orthorhombic Y3Pt4Si4 [Immm, orthorhombic], (1 2 1) slab / DFT (r2SCAN) / work function 3.86 eV
rhombohedral Mg2Ni3Si [R-3m, rhombohedral] / r2SCAN+rVV10 / density 5.45 g/cm³ / energy above competing phases -33 meV/atom / cohesive energy 4.30 eV/atom / states at Fermi level 0.37 per eV per atom
tetragonal Cd4MnTe4Se [I-4, tetragonal] / r2SCAN+rVV10 / elongation of the equilibrium shape 1.034 / flatness of the equilibrium shape 1 / share of the equilibrium shape on its main form of face 63 % / mean surface energy of the equilibrium shape 0.42 J/m² / formation energy of a 5 nm particle -0.446 eV per atom / sphericity of the equilibrium shape 0.92
monoclinic ordered ZnGeSb1.875P0.125 [C2, monoclinic] / HSEsol / density 5.66 g/cm³ / energy above competing phases 28 meV/atom
rhombohedral Y2SiTe [R-3m, rhombohedral] / r2SCAN+rVV10 / energy of formation -1.31 eV/atom
Zr8ON2 [C2/m], (111) surface / DFT (r2SCAN) / work function 3.20 eV
La5RuTe4 [C2/m], (31-2) surface / DFT (r2SCAN) / work function 2.96 eV
Ni2SbTe2 [P63/mmc] / r2SCAN+rVV10 / energy of formation -0.28 eV/atom
orthorhombic CuCdAlTe3 [C222_1, orthorhombic] / DD-r2SCANH with spin-orbit coupling / calculated band gap 1.87 eV
delta-SrSiO3 / DFT (r2SCAN) / depth of the self-trapped hole's level 2.27 eV / hole self-trapping energy 0.95 eV
monoclinic Ca3HfV12O32 [C2/m, monoclinic] / r2SCAN+U (remark: the magnetic order is undecided) / net moment 0.12 μB/atom
tetragonal CaCu2SnSe4 [I-4, tetragonal] / DFT (r2SCAN) / calculated band gap 0.34 eV